Relaxed structures from a DFT study of an adlayer of atomic P on Al-terminated NiAl(100)

They can include metastable forms and reference structures, such as a clean host or a free molecule. Learned potentials proposed many of the starting structures, and made any amorphous part.

A slab (Al48Ni36P), relaxed in rev-vdW-DF2 with the first 48 atoms held:
85
Lattice="10.3862 0 0 -3.9947 9.5872 0 0 0 25" pbc="T T F"
Al 1.997 0.4 6
Al 5.992 1.198 6
Al -0.399 1.997 6
Al 3.595 2.796 6
Al 7.59 3.595 6
Al 1.198 4.394 6
Al 5.193 5.193 6
Al -1.198 5.992 6
Al 2.796 6.791 6
Al 6.791 7.59 6
Al 0.399 8.389 6
Al 4.394 9.188 6
Ni 0 0 7.44
Ni 3.995 0.799 7.44
Ni 7.989 1.598 7.44
Ni 1.598 2.397 7.44
Ni 5.593 3.196 7.44
Ni -0.799 3.995 7.44
Ni 3.196 4.794 7.44
Ni 7.19 5.593 7.44
Ni 0.799 6.392 7.44
Ni 4.794 7.19 7.44
Ni -1.598 7.989 7.44
Ni 2.397 8.788 7.44
Al 1.997 0.4 8.881
Al 5.992 1.198 8.881
Al -0.399 1.997 8.881
Al 3.595 2.796 8.881
Al 7.59 3.595 8.881
Al 1.198 4.394 8.881
Al 5.193 5.193 8.881
Al -1.198 5.992 8.881
Al 2.796 6.791 8.881
Al 6.791 7.59 8.881
Al 0.399 8.389 8.881
Al 4.394 9.188 8.881
Ni 0 0 10.321
Ni 3.995 0.799 10.321
Ni 7.989 1.598 10.321
Ni 1.598 2.397 10.321
Ni 5.593 3.196 10.321
Ni -0.799 3.995 10.321
Ni 3.196 4.794 10.321
Ni 7.19 5.593 10.321
Ni 0.799 6.392 10.321
Ni 4.794 7.19 10.321
Ni -1.598 7.989 10.321
Ni 2.397 8.788 10.321
Al 1.986 0.395 11.765
Al 6.004 1.202 11.765
Al -0.394 1.988 11.789
Al 3.595 2.809 11.765
Al 7.598 3.578 11.766
Al 1.21 4.393 11.789
Al 5.174 5.194 11.766
Al -1.18 5.991 11.766
Al 2.785 6.792 11.789
Al 6.783 7.607 11.766
Al 0.4 8.376 11.765
Al 4.388 9.198 11.789
Ni 7.19 5.593 13.146
Ni 3.995 0.799 13.185
Ni 5.602 3.21 13.21
Ni -0.807 4 13.228
Ni 4.802 7.185 13.228
Ni -1.607 7.975 13.21
Ni 10.366 0.014 13.337
Ni 8.01 1.585 13.337
Ni 1.645 2.365 13.253
Ni 3.175 4.807 13.337
Ni 0.819 6.378 13.337
Ni 2.35 8.819 13.252
Al 2.035 0.365 14.623
Al 5.955 1.232 14.624
Al -0.363 2.037 14.648
Al 3.641 2.775 14.623
Al 7.585 3.602 14.616
Al 1.176 4.345 14.648
Al 5.2 5.191 14.615
Al -1.206 5.994 14.616
Al 2.818 6.84 14.648
Al 6.796 7.584 14.615
Al 0.354 8.411 14.624
Al 4.358 9.149 14.648
P 7.189 5.593 16.043

A slab (Al48Ni36P4), relaxed in rev-vdW-DF2 with the first 48 atoms held:
88
Lattice="10.3862 0 0 -3.9947 9.5872 0 0 0 25" pbc="T T F"
Al 1.997 0.4 6
Al 5.992 1.198 6
Al -0.399 1.997 6
Al 3.595 2.796 6
Al 7.59 3.595 6
Al 1.198 4.394 6
Al 5.193 5.193 6
Al -1.198 5.992 6
Al 2.796 6.791 6
Al 6.791 7.59 6
Al 0.399 8.389 6
Al 4.394 9.188 6
Ni 0 0 7.44
Ni 3.995 0.799 7.44
Ni 7.989 1.598 7.44
Ni 1.598 2.397 7.44
Ni 5.593 3.196 7.44
Ni -0.799 3.995 7.44
Ni 3.196 4.794 7.44
Ni 7.19 5.593 7.44
Ni 0.799 6.392 7.44
Ni 4.794 7.19 7.44
Ni -1.598 7.989 7.44
Ni 2.397 8.788 7.44
Al 1.997 0.4 8.881
Al 5.992 1.198 8.881
Al -0.399 1.997 8.881
Al 3.595 2.796 8.881
Al 7.59 3.595 8.881
Al 1.198 4.394 8.881
Al 5.193 5.193 8.881
Al -1.198 5.992 8.881
Al 2.796 6.791 8.881
Al 6.791 7.59 8.881
Al 0.399 8.389 8.881
Al 4.394 9.188 8.881
Ni 0 0 10.321
Ni 3.995 0.799 10.321
Ni 7.989 1.598 10.321
Ni 1.598 2.397 10.321
Ni 5.593 3.196 10.321
Ni -0.799 3.995 10.321
Ni 3.196 4.794 10.321
Ni 7.19 5.593 10.321
Ni 0.799 6.392 10.321
Ni 4.794 7.19 10.321
Ni -1.598 7.989 10.321
Ni 2.397 8.788 10.321
Al 1.995 0.406 11.754
Al 6.002 1.196 11.766
Al -0.397 1.994 11.766
Al 3.589 2.804 11.766
Al 7.596 3.587 11.766
Al 1.196 4.398 11.766
Al 5.183 5.196 11.766
Al -1.196 5.986 11.754
Al 2.792 6.792 11.766
Al 6.784 7.59 11.754
Al 0.406 8.389 11.754
Al 4.398 9.187 11.766
Ni 3.998 0.804 13.172
Ni 8.02 1.577 13.204
Ni 1.609 2.38 13.242
Ni 5.593 3.196 13.229
Ni -0.81 4.012 13.243
Ni 3.165 4.814 13.204
Ni 7.187 5.587 13.173
Ni 4.814 7.187 13.242
Ni -1.598 7.989 13.185
Ni 2.377 8.792 13.242
Ni 0.791 6.396 13.267
Ni -3.987 9.582 13.267
Al 1.995 0.382 14.624
Al -0.372 2.017 14.637
Al 1.171 4.374 14.637
Al -1.197 6.009 14.625
Al 2.804 6.824 14.637
Al 6.806 7.598 14.625
Al 0.384 8.38 14.625
Al 4.386 9.154 14.637
Al 5.987 1.213 14.655
Al 3.61 2.798 14.654
Al 7.575 3.594 14.655
Al 5.198 5.179 14.654
P 8.062 1.549 16.046
P 3.122 4.843 16.046
P 3.948 0.73 16.059
P 7.236 5.661 16.059

A slab (Al48Ni36P4), relaxed in rev-vdW-DF2 with the first 48 atoms held:
88
Lattice="10.3862 0 0 -3.9947 9.5872 0 0 0 25" pbc="T T F"
Al 1.997 0.4 6
Al 5.992 1.198 6
Al -0.399 1.997 6
Al 3.595 2.796 6
Al 7.59 3.595 6
Al 1.198 4.394 6
Al 5.193 5.193 6
Al -1.198 5.992 6
Al 2.796 6.791 6
Al 6.791 7.59 6
Al 0.399 8.389 6
Al 4.394 9.188 6
Ni 0 0 7.44
Ni 3.995 0.799 7.44
Ni 7.989 1.598 7.44
Ni 1.598 2.397 7.44
Ni 5.593 3.196 7.44
Ni -0.799 3.995 7.44
Ni 3.196 4.794 7.44
Ni 7.19 5.593 7.44
Ni 0.799 6.392 7.44
Ni 4.794 7.19 7.44
Ni -1.598 7.989 7.44
Ni 2.397 8.788 7.44
Al 1.997 0.4 8.881
Al 5.992 1.198 8.881
Al -0.399 1.997 8.881
Al 3.595 2.796 8.881
Al 7.59 3.595 8.881
Al 1.198 4.394 8.881
Al 5.193 5.193 8.881
Al -1.198 5.992 8.881
Al 2.796 6.791 8.881
Al 6.791 7.59 8.881
Al 0.399 8.389 8.881
Al 4.394 9.188 8.881
Ni 0 0 10.321
Ni 3.995 0.799 10.321
Ni 7.989 1.598 10.321
Ni 1.598 2.397 10.321
Ni 5.593 3.196 10.321
Ni -0.799 3.995 10.321
Ni 3.196 4.794 10.321
Ni 7.19 5.593 10.321
Ni 0.799 6.392 10.321
Ni 4.794 7.19 10.321
Ni -1.598 7.989 10.321
Ni 2.397 8.788 10.321
Al 1.99 0.406 11.745
Al 0.408 8.384 11.745
Al 5.998 1.202 11.761
Al -0.407 2.007 11.761
Al 3.596 2.803 11.761
Al 7.581 3.599 11.777
Al 1.2 4.396 11.761
Al 5.2 5.186 11.777
Al -1.201 5.977 11.765
Al 2.808 6.788 11.761
Al 6.778 7.582 11.765
Al 4.396 9.191 11.761
Ni -0.004 0.023 13.177
Ni 3.993 0.796 13.194
Ni 7.982 1.613 13.235
Ni 1.594 2.4 13.24
Ni 3.213 4.793 13.235
Ni 7.182 5.58 13.231
Ni 0.822 6.397 13.177
Ni -1.6 7.986 13.167
Ni 2.401 8.786 13.24
Ni 5.573 3.167 13.263
Ni -0.806 3.996 13.262
Ni 4.798 7.184 13.263
Al 2.015 0.372 14.599
Al 6.003 1.109 14.629
Al -0.423 2.039 14.633
Al 3.509 2.772 14.63
Al 1.204 4.405 14.619
Al -1.157 6.035 14.63
Al 2.843 6.785 14.632
Al 6.815 7.644 14.63
Al 0.367 8.394 14.599
Al 4.402 9.197 14.62
Al 7.579 3.592 14.694
Al 5.195 5.182 14.694
P 0.004 0.114 16.031
P 5.427 2.946 16.005
P 7.284 5.732 16.016
P 0.904 6.438 16.032

A slab (Al48Ni36P6), relaxed in rev-vdW-DF2 with the first 48 atoms held:
90
Lattice="10.3862 0 0 -3.9947 9.5872 0 0 0 25" pbc="T T F"
Al 1.997 0.4 6
Al 5.992 1.198 6
Al -0.399 1.997 6
Al 3.595 2.796 6
Al 7.59 3.595 6
Al 1.198 4.394 6
Al 5.193 5.193 6
Al -1.198 5.992 6
Al 2.796 6.791 6
Al 6.791 7.59 6
Al 0.399 8.389 6
Al 4.394 9.188 6
Ni 0 0 7.44
Ni 3.995 0.799 7.44
Ni 7.989 1.598 7.44
Ni 1.598 2.397 7.44
Ni 5.593 3.196 7.44
Ni -0.799 3.995 7.44
Ni 3.196 4.794 7.44
Ni 7.19 5.593 7.44
Ni 0.799 6.392 7.44
Ni 4.794 7.19 7.44
Ni -1.598 7.989 7.44
Ni 2.397 8.788 7.44
Al 1.997 0.4 8.881
Al 5.992 1.198 8.881
Al -0.399 1.997 8.881
Al 3.595 2.796 8.881
Al 7.59 3.595 8.881
Al 1.198 4.394 8.881
Al 5.193 5.193 8.881
Al -1.198 5.992 8.881
Al 2.796 6.791 8.881
Al 6.791 7.59 8.881
Al 0.399 8.389 8.881
Al 4.394 9.188 8.881
Ni 0 0 10.321
Ni 3.995 0.799 10.321
Ni 7.989 1.598 10.321
Ni 1.598 2.397 10.321
Ni 5.593 3.196 10.321
Ni -0.799 3.995 10.321
Ni 3.196 4.794 10.321
Ni 7.19 5.593 10.321
Ni 0.799 6.392 10.321
Ni 4.794 7.19 10.321
Ni -1.598 7.989 10.321
Ni 2.397 8.788 10.321
Al 1.992 0.392 11.781
Al 5.969 1.216 11.754
Al -0.376 1.98 11.754
Al 3.6 2.804 11.781
Al 7.565 3.61 11.754
Al 1.223 4.379 11.753
Al 5.188 5.186 11.781
Al -1.222 6.009 11.754
Al 2.82 6.774 11.753
Al 6.796 7.597 11.781
Al 0.375 8.404 11.754
Al 4.419 9.173 11.754
Ni 7.989 1.598 13.138
Ni -0.798 3.995 13.063
Ni 0.799 6.392 13.138
Ni 2.397 8.788 13.063
Ni 3.975 0.812 13.256
Ni 1.617 2.384 13.256
Ni 5.583 3.202 13.256
Ni 3.205 4.787 13.255
Ni 7.171 5.606 13.256
Ni 4.813 7.177 13.256
Ni -1.608 7.996 13.255
Ni -3.985 9.581 13.256
Al 6.032 1.141 14.639
Al -0.439 2.054 14.639
Al 7.658 3.581 14.638
Al 1.131 4.41 14.639
Al -1.159 5.936 14.639
Al 2.756 6.847 14.639
Al 0.466 8.373 14.639
Al 4.326 9.203 14.639
Al 2 0.403 14.728
Al 3.592 2.793 14.729
Al 5.195 5.197 14.729
Al 6.789 7.586 14.728
P 10.229 0.105 16
P 5.749 3.091 15.999
P 3.038 4.898 16.002
P -1.441 7.885 16.002
P -0.799 3.995 16.113
P 2.397 8.788 16.113

A slab (Al48Ni36P6), relaxed in rev-vdW-DF2 with the first 48 atoms held:
90
Lattice="10.3862 0 0 -3.9947 9.5872 0 0 0 25" pbc="T T F"
Al 1.997 0.4 6
Al 5.992 1.198 6
Al -0.399 1.997 6
Al 3.595 2.796 6
Al 7.59 3.595 6
Al 1.198 4.394 6
Al 5.193 5.193 6
Al -1.198 5.992 6
Al 2.796 6.791 6
Al 6.791 7.59 6
Al 0.399 8.389 6
Al 4.394 9.188 6
Ni 0 0 7.44
Ni 3.995 0.799 7.44
Ni 7.989 1.598 7.44
Ni 1.598 2.397 7.44
Ni 5.593 3.196 7.44
Ni -0.799 3.995 7.44
Ni 3.196 4.794 7.44
Ni 7.19 5.593 7.44
Ni 0.799 6.392 7.44
Ni 4.794 7.19 7.44
Ni -1.598 7.989 7.44
Ni 2.397 8.788 7.44
Al 1.997 0.4 8.881
Al 5.992 1.198 8.881
Al -0.399 1.997 8.881
Al 3.595 2.796 8.881
Al 7.59 3.595 8.881
Al 1.198 4.394 8.881
Al 5.193 5.193 8.881
Al -1.198 5.992 8.881
Al 2.796 6.791 8.881
Al 6.791 7.59 8.881
Al 0.399 8.389 8.881
Al 4.394 9.188 8.881
Ni 0 0 10.321
Ni 3.995 0.799 10.321
Ni 7.989 1.598 10.321
Ni 1.598 2.397 10.321
Ni 5.593 3.196 10.321
Ni -0.799 3.995 10.321
Ni 3.196 4.794 10.321
Ni 7.19 5.593 10.321
Ni 0.799 6.392 10.321
Ni 4.794 7.19 10.321
Ni -1.598 7.989 10.321
Ni 2.397 8.788 10.321
Al 3.591 2.774 11.747
Al 1.183 4.394 11.738
Al 5.193 5.193 11.744
Al -1.183 5.992 11.738
Al 6.796 7.612 11.747
Al 1.997 0.4 11.758
Al 6.007 1.18 11.8
Al -0.429 1.986 11.777
Al 7.594 3.577 11.762
Al 2.792 6.809 11.762
Al 0.428 8.4 11.777
Al 4.38 9.206 11.8
Ni 3.166 4.777 13.092
Ni 7.22 5.609 13.091
Ni 4.008 0.803 13.224
Ni 1.561 2.395 13.185
Ni 5.567 3.201 13.188
Ni -0.807 4.009 13.222
Ni 0.807 6.377 13.222
Ni 4.819 7.185 13.187
Ni -1.561 7.992 13.185
Ni 6.378 9.583 13.224
Ni 7.975 1.619 13.321
Ni 2.411 8.768 13.321
Al 1.997 0.4 14.614
Al 3.563 2.827 14.637
Al 7.523 3.749 14.633
Al 1.185 4.367 14.635
Al -1.185 6.019 14.635
Al 2.863 6.637 14.633
Al 6.823 7.559 14.637
Al -0.38 2.018 14.716
Al 5.193 5.193 14.655
Al 0.38 8.368 14.716
Al 5.959 1.201 14.765
Al 4.428 9.185 14.765
P 3.867 0.875 16.031
P 7.905 1.928 15.989
P 2.481 8.458 15.989
P -3.867 9.511 16.031
P 3.147 4.695 16.095
P 7.24 5.692 16.095

A slab (Al48Ni36P7), relaxed in rev-vdW-DF2 with the first 48 atoms held:
91
Lattice="10.3862 0 0 -3.9947 9.5872 0 0 0 25" pbc="T T F"
Al 1.997 0.4 6
Al 5.992 1.198 6
Al -0.399 1.997 6
Al 3.595 2.796 6
Al 7.59 3.595 6
Al 1.198 4.394 6
Al 5.193 5.193 6
Al -1.198 5.992 6
Al 2.796 6.791 6
Al 6.791 7.59 6
Al 0.399 8.389 6
Al 4.394 9.188 6
Ni 0 0 7.44
Ni 3.995 0.799 7.44
Ni 7.989 1.598 7.44
Ni 1.598 2.397 7.44
Ni 5.593 3.196 7.44
Ni -0.799 3.995 7.44
Ni 3.196 4.794 7.44
Ni 7.19 5.593 7.44
Ni 0.799 6.392 7.44
Ni 4.794 7.19 7.44
Ni -1.598 7.989 7.44
Ni 2.397 8.788 7.44
Al 1.997 0.4 8.881
Al 5.992 1.198 8.881
Al -0.399 1.997 8.881
Al 3.595 2.796 8.881
Al 7.59 3.595 8.881
Al 1.198 4.394 8.881
Al 5.193 5.193 8.881
Al -1.198 5.992 8.881
Al 2.796 6.791 8.881
Al 6.791 7.59 8.881
Al 0.399 8.389 8.881
Al 4.394 9.188 8.881
Ni 0 0 10.321
Ni 3.995 0.799 10.321
Ni 7.989 1.598 10.321
Ni 1.598 2.397 10.321
Ni 5.593 3.196 10.321
Ni -0.799 3.995 10.321
Ni 3.196 4.794 10.321
Ni 7.19 5.593 10.321
Ni 0.799 6.392 10.321
Ni 4.794 7.19 10.321
Ni -1.598 7.989 10.321
Ni 2.397 8.788 10.321
Al 5.987 1.227 11.74
Al 2.802 6.763 11.734
Al 0.371 8.383 11.74
Al 4.423 9.193 11.734
Al 2 0.386 11.767
Al -0.387 2.015 11.753
Al 3.609 2.799 11.767
Al 7.57 3.628 11.798
Al 1.186 4.376 11.753
Al 5.207 5.175 11.793
Al -1.236 5.998 11.798
Al 6.813 7.584 11.793
Ni 2.4 8.786 13.013
Ni 8.001 1.614 13.144
Ni 0.789 6.374 13.144
Ni 0.012 0.02 13.183
Ni 4.01 0.789 13.166
Ni 1.629 2.376 13.221
Ni -0.827 4.013 13.218
Ni 3.182 4.774 13.182
Ni 4.784 7.197 13.157
Ni 5.576 3.169 13.297
Ni 7.154 5.617 13.35
Ni -1.579 8.015 13.296
Al 6.086 1.027 14.611
Al -0.427 2.025 14.628
Al 1.162 4.41 14.628
Al 2.795 6.804 14.634
Al 0.594 8.367 14.611
Al 4.381 9.184 14.633
Al 2.01 0.447 14.734
Al 3.555 2.766 14.734
Al 5.041 5.147 14.719
Al 6.775 7.748 14.719
Al 7.567 3.596 14.782
Al -1.208 6.014 14.782
P 10.265 0.166 16.049
P 5.634 2.782 15.996
P 2.996 4.841 16.049
P 6.848 5.821 15.967
P -1.2 8.11 15.996
P -0.737 3.953 16.065
P 2.533 8.698 16.103

A slab (Al48Ni36P7), relaxed in rev-vdW-DF2 with the first 48 atoms held:
91
Lattice="10.3862 0 0 -3.9947 9.5872 0 0 0 25" pbc="T T F"
Al 1.997 0.4 6
Al 5.992 1.198 6
Al -0.399 1.997 6
Al 3.595 2.796 6
Al 7.59 3.595 6
Al 1.198 4.394 6
Al 5.193 5.193 6
Al -1.198 5.992 6
Al 2.796 6.791 6
Al 6.791 7.59 6
Al 0.399 8.389 6
Al 4.394 9.188 6
Ni 0 0 7.44
Ni 3.995 0.799 7.44
Ni 7.989 1.598 7.44
Ni 1.598 2.397 7.44
Ni 5.593 3.196 7.44
Ni -0.799 3.995 7.44
Ni 3.196 4.794 7.44
Ni 7.19 5.593 7.44
Ni 0.799 6.392 7.44
Ni 4.794 7.19 7.44
Ni -1.598 7.989 7.44
Ni 2.397 8.788 7.44
Al 1.997 0.4 8.881
Al 5.992 1.198 8.881
Al -0.399 1.997 8.881
Al 3.595 2.796 8.881
Al 7.59 3.595 8.881
Al 1.198 4.394 8.881
Al 5.193 5.193 8.881
Al -1.198 5.992 8.881
Al 2.796 6.791 8.881
Al 6.791 7.59 8.881
Al 0.399 8.389 8.881
Al 4.394 9.188 8.881
Ni 0 0 10.321
Ni 3.995 0.799 10.321
Ni 7.989 1.598 10.321
Ni 1.598 2.397 10.321
Ni 5.593 3.196 10.321
Ni -0.799 3.995 10.321
Ni 3.196 4.794 10.321
Ni 7.19 5.593 10.321
Ni 0.799 6.392 10.321
Ni 4.794 7.19 10.321
Ni -1.598 7.989 10.321
Ni 2.397 8.788 10.321
Al 5.977 1.209 11.739
Al 7.576 3.596 11.744
Al -1.204 6.005 11.744
Al 0.384 8.399 11.739
Al 2.002 0.418 11.764
Al -0.393 1.997 11.771
Al 3.58 2.785 11.764
Al 1.202 4.389 11.771
Al 5.188 5.187 11.76
Al 2.822 6.766 11.763
Al 6.795 7.597 11.76
Al 4.427 9.174 11.764
Ni 7.961 1.616 13.124
Ni 7.186 5.596 13.102
Ni 0.772 6.411 13.124
Ni 2.397 8.788 13.098
Ni 3.986 0.805 13.213
Ni 1.585 2.405 13.243
Ni 5.582 3.19 13.203
Ni -0.87 4.042 13.218
Ni 3.236 4.739 13.244
Ni -1.597 8.001 13.202
Ni -3.928 9.572 13.244
Ni 4.896 7.122 13.268
Al 6.05 1.15 14.615
Al -0.471 2.018 14.634
Al 1.152 4.452 14.634
Al 2.784 6.798 14.593
Al 0.466 8.354 14.615
Al 4.383 9.196 14.592
Al 2.009 0.413 14.697
Al 3.587 2.781 14.697
Al 7.59 3.598 14.716
Al -1.201 5.991 14.716
Al 5.196 5.132 14.791
Al 6.848 7.612 14.791
P 4.66 7.28 15.932
P 4.141 0.702 16.001
P 8.004 1.492 16.028
P 1.439 2.503 15.99
P 0.903 6.419 16.028
P 6.647 4.622 16.633
P -2.51 6.47 16.633

A slab (Al48Ni36P7), relaxed in rev-vdW-DF2 with the first 48 atoms held:
91
Lattice="10.3862 0 0 -3.9947 9.5872 0 0 0 25" pbc="T T F"
Al 1.997 0.4 6
Al 5.992 1.198 6
Al -0.399 1.997 6
Al 3.595 2.796 6
Al 7.59 3.595 6
Al 1.198 4.394 6
Al 5.193 5.193 6
Al -1.198 5.992 6
Al 2.796 6.791 6
Al 6.791 7.59 6
Al 0.399 8.389 6
Al 4.394 9.188 6
Ni 0 0 7.44
Ni 3.995 0.799 7.44
Ni 7.989 1.598 7.44
Ni 1.598 2.397 7.44
Ni 5.593 3.196 7.44
Ni -0.799 3.995 7.44
Ni 3.196 4.794 7.44
Ni 7.19 5.593 7.44
Ni 0.799 6.392 7.44
Ni 4.794 7.19 7.44
Ni -1.598 7.989 7.44
Ni 2.397 8.788 7.44
Al 1.997 0.4 8.881
Al 5.992 1.198 8.881
Al -0.399 1.997 8.881
Al 3.595 2.796 8.881
Al 7.59 3.595 8.881
Al 1.198 4.394 8.881
Al 5.193 5.193 8.881
Al -1.198 5.992 8.881
Al 2.796 6.791 8.881
Al 6.791 7.59 8.881
Al 0.399 8.389 8.881
Al 4.394 9.188 8.881
Ni 0 0 10.321
Ni 3.995 0.799 10.321
Ni 7.989 1.598 10.321
Ni 1.598 2.397 10.321
Ni 5.593 3.196 10.321
Ni -0.799 3.995 10.321
Ni 3.196 4.794 10.321
Ni 7.19 5.593 10.321
Ni 0.799 6.392 10.321
Ni 4.794 7.19 10.321
Ni -1.598 7.989 10.321
Ni 2.397 8.788 10.321
Al 5.964 1.198 11.748
Al 3.588 2.767 11.742
Al 5.218 5.208 11.714
Al 2.802 6.799 11.734
Al 4.395 9.217 11.746
Al 1.979 0.369 11.784
Al -0.398 1.982 11.766
Al 7.59 3.619 11.756
Al 1.196 4.373 11.754
Al -1.168 6.002 11.774
Al 6.811 7.607 11.763
Al 0.373 8.367 11.79
Ni 7.95 1.642 13.15
Ni 3.233 4.771 13.053
Ni 7.223 5.636 13.149
Ni 4.813 7.247 13.139
Ni 2.382 8.783 13.131
Ni 3.938 0.78 13.238
Ni 1.586 2.371 13.213
Ni 5.553 3.231 13.248
Ni -0.77 3.991 13.178
Ni 0.915 6.315 13.274
Ni -1.649 7.939 13.314
Ni 6.377 9.542 13.26
Al 5.157 5.229 14.494
Al 5.975 1.248 14.584
Al -0.478 2.046 14.623
Al 0.484 8.358 14.649
Al 4.323 9.258 14.614
Al 1.968 0.377 14.704
Al 3.577 2.766 14.651
Al 7.497 3.662 14.662
Al -1.098 5.938 14.656
Al 2.877 6.819 14.651
Al 1.281 4.351 14.771
Al 6.694 7.497 14.909
P 10.237 0.141 16.005
P -1.408 7.899 16.002
P 2.383 8.988 16.048
P -0.956 3.968 16.053
P 2.766 3.779 16.645
P 6.068 5.703 16.618
P 3.835 5.751 16.632

A slab (Al48Ni36P8), relaxed in rev-vdW-DF2 with the first 48 atoms held:
92
Lattice="10.3862 0 0 -3.9947 9.5872 0 0 0 25" pbc="T T F"
Al 1.997 0.4 6
Al 5.992 1.198 6
Al -0.399 1.997 6
Al 3.595 2.796 6
Al 7.59 3.595 6
Al 1.198 4.394 6
Al 5.193 5.193 6
Al -1.198 5.992 6
Al 2.796 6.791 6
Al 6.791 7.59 6
Al 0.399 8.389 6
Al 4.394 9.188 6
Ni 0 0 7.44
Ni 3.995 0.799 7.44
Ni 7.989 1.598 7.44
Ni 1.598 2.397 7.44
Ni 5.593 3.196 7.44
Ni -0.799 3.995 7.44
Ni 3.196 4.794 7.44
Ni 7.19 5.593 7.44
Ni 0.799 6.392 7.44
Ni 4.794 7.19 7.44
Ni -1.598 7.989 7.44
Ni 2.397 8.788 7.44
Al 1.997 0.4 8.881
Al 5.992 1.198 8.881
Al -0.399 1.997 8.881
Al 3.595 2.796 8.881
Al 7.59 3.595 8.881
Al 1.198 4.394 8.881
Al 5.193 5.193 8.881
Al -1.198 5.992 8.881
Al 2.796 6.791 8.881
Al 6.791 7.59 8.881
Al 0.399 8.389 8.881
Al 4.394 9.188 8.881
Ni 0 0 10.321
Ni 3.995 0.799 10.321
Ni 7.989 1.598 10.321
Ni 1.598 2.397 10.321
Ni 5.593 3.196 10.321
Ni -0.799 3.995 10.321
Ni 3.196 4.794 10.321
Ni 7.19 5.593 10.321
Ni 0.799 6.392 10.321
Ni 4.794 7.19 10.321
Ni -1.598 7.989 10.321
Ni 2.397 8.788 10.321
Al 5.98 1.217 11.733
Al -0.384 1.991 11.742
Al 7.572 3.613 11.743
Al 1.217 4.385 11.743
Al 2.806 6.761 11.742
Al 0.372 8.383 11.741
Al 4.422 9.178 11.735
Al 1.985 0.384 11.777
Al 3.604 2.813 11.774
Al 5.192 5.181 11.785
Al -1.222 6.009 11.752
Al 6.802 7.603 11.789
Ni 2.393 8.77 13.015
Ni 7.991 1.596 13.104
Ni -0.796 4.001 13.1
Ni 4.005 0.794 13.169
Ni 1.599 2.389 13.233
Ni 5.62 3.191 13.249
Ni 0.779 6.367 13.169
Ni 4.792 7.19 13.189
Ni -0.018 0.048 13.265
Ni 3.172 4.793 13.261
Ni 7.199 5.593 13.304
Ni -1.581 7.977 13.266
Al 6.027 1.111 14.603
Al 2.759 6.886 14.624
Al 0.5 8.392 14.622
Al 4.288 9.195 14.606
Al 1.996 0.465 14.687
Al -0.458 2.1 14.717
Al 3.579 2.787 14.677
Al 7.67 3.554 14.656
Al 1.127 4.402 14.667
Al 5.228 5.209 14.702
Al -1.164 5.949 14.704
Al 6.793 7.586 14.697
P 10.186 0.008 15.933
P 5.642 3.03 15.937
P 3.152 4.978 15.939
P -1.424 8.101 15.941
P 2.399 8.802 16.116
P 8.688 2.929 16.832
P 0.478 3.501 16.866
P -1.087 5.062 16.997

A slab (Al48Ni36P8), relaxed in rev-vdW-DF2 with the first 48 atoms held:
92
Lattice="10.3862 0 0 -3.9947 9.5872 0 0 0 25" pbc="T T F"
Al 1.997 0.4 6
Al 5.992 1.198 6
Al -0.399 1.997 6
Al 3.595 2.796 6
Al 7.59 3.595 6
Al 1.198 4.394 6
Al 5.193 5.193 6
Al -1.198 5.992 6
Al 2.796 6.791 6
Al 6.791 7.59 6
Al 0.399 8.389 6
Al 4.394 9.188 6
Ni 0 0 7.44
Ni 3.995 0.799 7.44
Ni 7.989 1.598 7.44
Ni 1.598 2.397 7.44
Ni 5.593 3.196 7.44
Ni -0.799 3.995 7.44
Ni 3.196 4.794 7.44
Ni 7.19 5.593 7.44
Ni 0.799 6.392 7.44
Ni 4.794 7.19 7.44
Ni -1.598 7.989 7.44
Ni 2.397 8.788 7.44
Al 1.997 0.4 8.881
Al 5.992 1.198 8.881
Al -0.399 1.997 8.881
Al 3.595 2.796 8.881
Al 7.59 3.595 8.881
Al 1.198 4.394 8.881
Al 5.193 5.193 8.881
Al -1.198 5.992 8.881
Al 2.796 6.791 8.881
Al 6.791 7.59 8.881
Al 0.399 8.389 8.881
Al 4.394 9.188 8.881
Ni 0 0 10.321
Ni 3.995 0.799 10.321
Ni 7.989 1.598 10.321
Ni 1.598 2.397 10.321
Ni 5.593 3.196 10.321
Ni -0.799 3.995 10.321
Ni 3.196 4.794 10.321
Ni 7.19 5.593 10.321
Ni 0.799 6.392 10.321
Ni 4.794 7.19 10.321
Ni -1.598 7.989 10.321
Ni 2.397 8.788 10.321
Al 2.003 0.411 11.738
Al -0.388 1.993 11.716
Al -1.216 5.982 11.733
Al 0.411 8.414 11.729
Al 4.409 9.177 11.73
Al 5.974 1.212 11.76
Al 3.592 2.824 11.788
Al 7.562 3.598 11.759
Al 1.212 4.385 11.759
Al 5.179 5.187 11.806
Al 2.825 6.78 11.759
Al 6.793 7.566 11.753
Ni 0.028 0.001 13.085
Ni -0.799 3.959 13.089
Ni 0.787 6.411 13.094
Ni 2.459 8.806 13.115
Ni 3.936 0.823 13.206
Ni 8.022 1.574 13.18
Ni 5.605 3.175 13.249
Ni -1.586 7.987 13.156
Ni 1.565 2.394 13.293
Ni 3.122 4.808 13.28
Ni 7.201 5.572 13.3
Ni 4.827 7.239 13.271
Al 0.368 8.387 14.537
Al 6.027 1.119 14.608
Al -0.429 1.96 14.611
Al -1.202 6.027 14.605
Al 2.73 6.88 14.613
Al 1.976 0.354 14.677
Al 3.533 2.789 14.693
Al 7.67 3.55 14.684
Al 1.038 4.476 14.744
Al 5.216 5.187 14.685
Al 6.801 7.591 14.658
Al 4.425 9.207 14.698
P 5.591 3.015 15.929
P 3.132 4.962 15.923
P 2.195 8.758 16.038
P -0.263 5.339 16.643
P -2.834 8.725 16.612
P 9.578 0.139 16.846
P 0.019 2.19 16.944
P 8.725 3.639 16.902
